DFT results

formula & space group & functional & computed maximum gap around the Fermi energy [eV] & computed highest occupied to lowest unoccupied eigenvalue gap [eV] \\
\hline
orthorhombic ordered AlAs₀.₂Sb₀.₈ & Imm2, No. 44 & hybrid DFT (HSE06) & 1.570 & 1.570 \\